r²SCAN+U+rVV10 gives CuGe4O12Y2 in P-1, No. 2 a volume of 13 Å³/atom.